According to PW91, a substitutional vanadium impurity at the Cd site (site 1 of 4) in rhombohedral ordered CdSe₀.₂₅Te₀.₇₅ in R3m (doped with 6.25% vanadium) has a calculated largest eigenvalue gap in the neighborhood of the Fermi level of 0.306 eV and a calculated energy of the lowest unoccupied state relative to the highest occupied state of 0.000 eV.

According to MS2, monoclinic ordered ZnS₀.₈₇₅Se₀.₁₂₅ in Pm has a calculated largest eigenvalue gap in the neighborhood of the Fermi level of 2.155 eV and a calculated energy of the lowest unoccupied state relative to the highest occupied state of 2.155 eV.

Measurements on Ta2O5 (phase not stated) find a band gap of 4.0 eV (n-type). According to HSEsol, a substitutional Zr impurity at the Ta site (ZrTa) in orthorhombic tantalum pentoxide in Pbam (site fraction 1/8) has a calculated largest eigenvalue gap in the neighborhood of the Fermi level of 3.670 eV, a calculated energy of the lowest unoccupied state relative to the highest occupied state of 0.191 eV, a total spin moment per cell of 0.999 μ_B and a largest on-site spin moment of 0.379 μ_B.

Experiment gives unstrained AlN (wurtzite, P63mc) a band gap of 5.9 eV (300 K). According to DFT (PBEsol), orthorhombic aluminum nitride in Cmc2₁ (at a (101̄0) biaxial strain of +3%) has a calculated largest eigenvalue gap in the neighborhood of the Fermi level of 3.711 eV and a calculated energy of the lowest unoccupied state relative to the highest occupied state of 3.711 eV.

At the GFN1-xTB (tight binding) level, a substitutional W impurity at the Mo site (WMo) in a sheet of molybdenum disulfide (site fraction 1/12) shows a calculated largest eigenvalue gap in the neighborhood of the Fermi level of 1.280 eV and a calculated energy of the lowest unoccupied state relative to the highest occupied state of 1.280 eV.

According to WC, the neutral Mg vacancy (VMg) in trigonal Cd₂MgPAs in P3m1 (simulation box of 30 atoms) has a calculated largest eigenvalue gap in the neighborhood of the Fermi level of 0.257 eV and a calculated energy of the lowest unoccupied state relative to the highest occupied state of 0.000 eV.

At the HSE06@PBE level, triclinic rubidium molybdate in P1̄ shows a calculated largest eigenvalue gap in the neighborhood of the Fermi level of 6.242 eV and a calculated energy of the lowest unoccupied state relative to the highest occupied state of 6.242 eV.

According to HSE06@PBE, a neutral Te vacancy (next to 3 W) in WMoTe4 in P-6m2 (24-atom cell) has a calculated largest eigenvalue gap in the neighborhood of the Fermi level of 0.663 eV and a calculated energy of the lowest unoccupied state relative to the highest occupied state of 0.663 eV.